First-principles data

r²SCAN+rVV10 with HSE06 band edges gives BaSnO3(100) (Pm-3m) with a Gd3BiO3(20-1) (C2/m) overlayer, fit 3 (remark: 4f levels left out) a valence-band edge of Gd3BiO3 above that of BaSnO3 of 3.97 eV and a conduction-band edge of Gd3BiO3 above that of BaSnO3 of 2.01 eV.